Computed values

formula, symmetry, functional, theoretical Eg [eV], lab value
LaLuO3, Pnma, PBEsol+D3(BJ), 4.10, optical gap 5.6 eV (perovskite)
ScGa₂AlN₄, No. 65, mBEEF, 0.73, -
TiS₂Br₂, No. 12, r2SCAN+D3(BJ)-ATM, 1.14, -
ZnCd5Se2Te4, P3m1, r2SCAN, 0.75, -
Ba₂SiGeO₆, No. 4, HSE06, 5.76, -
MoRhCu₄, No. 216, HSE06, 0.00, -
Sr6SnGeNF, F-43m, evGW0@r2SCAN, 0.43, -
KClF2, R-3m, HSE06, 5.15, -